crystal & space group & case & functional & remark & result \\
\hline
elementary step Ru(CO)₄* + O* ⟶ Ru(CO)₃* + CO₂* on O-precovered Ru(0001) at 10.1 O per nm² & - & simulation cell of 1.59 nm² in the surface plane & RPBE//rev-vdW-DF2 & a ligand is bound by another atom than usual; the barrier may be too high, as the path starts above the reactants' lowest state; the barrier may be too low, as DFT didn't follow the whole path; DFT didn't follow the whole path & transition-state energy relative to the separately adsorbed reactants 2.10 eV \\
pristine (110) facet of Mo & - & ordered monolayer of the alcohol C10H5F17O (R-OH → RO* + ½ H2, R = 1H,1H,2H,2H-perfluorodecyl), molecular coverage 2.86 nm⁻², 1 per periodic cell & optB88-vdW on rev-vdW-DF2 geometries & not checked against measurements; noisy by about 0.05 eV & bare-substrate work function 4.84 eV \\
amorphous ternary oxide containing gallium and zinc in a mole ratio of 1 to 5 & - & O atom (bonded to 4 Zn; 3.68 Å from the defect) at interstitial H (charge -1; as a hydroxyl; nearest metals Zn at 2.3 Å, Zn at 2.3 Å, Zn at 2.4 Å, Zn at 2.4 Å and Zn at 2.5 Å) & DFT-r2SCAN & such values missed their lab check; a learned potential made the glass; it may ionize in a larger cell; metals trap two of the electrons, and in HSE06 such forms are almost never as stable as charge +1; includes a lasting rearrangement of the glass; the sign means little, as η is near 1 & ¹⁷O quadrupolar coupling constant C_Q 1.81 MHz; quadrupolar asymmetry parameter ηQ 0.95 \\
reaction 2 NiCp(NO)(g) + 3 AlI3(g) + 21/2 H2(g) → Ni2Al3(s) + 2 CpH(g) + 2 NH3(g) + 2 H2O(g) + 9 HI(g) & - & - & optB88-vdW//rev-vdW-DF2 & this method missed its lab check, putting depositions too far uphill & reaction energy without zero-point or thermal corrections -0.68 eV; reaction Gibbs energy at 200 °C with all gaseous species at partial pressures of 1 bar -0.04 eV; reaction Gibbs energy at 300 °C with all gaseous species at partial pressures of 1 bar -0.08 eV; reaction Gibbs energy at 400 °C with all gaseous species at partial pressures of 1 bar -0.11 eV \\
MgO & Fm-3m & F on O's site next to a vacancy of Mg, charge 0, spin 1/2, about C4v symmetry, nucleus: F with 5 Mg at 2.07 to 2.18 Å, part of the defect, 4.31 Å from the atom with the most spin & DFT-HSE06 & HSE06, which gave the structure, may spread the hole too far & site spin magnetisation (Voronoi-cell integration) 0.000 electrons \\
Si₃H₈* → SiH₃SiH₂SiH₂* + H* on F-precovered, Si-terminated Mo₃Si(110) (14.8 F/nm²) & - & simulation cell of 1.35 nm² in the surface plane & RPBE//rev-vdW-DF2 & the surface itself rearranges; the layer rearranges into a lower form than its reference; it may split as it lands; the layer has a lower arrangement that the search missed; counts from the reactant's rearranged layer; the top may be too high, as its layer is in a higher form than the reactant's; may include a further rebuilding of the surface; the reactant is unbound in this method, so this means little & Ea from the adsorbed reactant 1.30 eV \\
[Cu(C₅H₁₀NO₂S)(H₂O)₃]⁺ cation in water & - & octahedral, doublet, ligand bound by 1 amine N, 1 carboxyl O and 1 thioether S; ligand, in any protonation state: L-methioninate & ωB97M-V/SMD//B3LYP-D4 with no outer waters & - & IAO net charge q(Cu) 1.37 e; intrinsic atomic orbital charge on the L-methioninate ligand -0.59 e; mean IAO fragment charge per aquo ligand 0.07 e; IAO partial charge of the most positively charged hydrogen atom 0.440 e; electron spin population at the copper centre 0.74 \\
amorphous Ga2O3 & - & O atom (bonded to 3 Ga; 3.69 Å from the defect) (the lower in coupling of 2 such) at interstitial H (charge -1; as H on metal; nearest metals Ga at 1.5 Å, Ga at 2.6 Å, Ga at 3.4 Å, Ga at 3.4 Å and Ga at 3.5 Å) & HSE06 on r2SCAN geometries & such values missed their lab check; a learned potential made the glass; usually not the lowest form at this charge & ¹⁷O quadrupolar coupling constant C_Q 5.11 MHz \\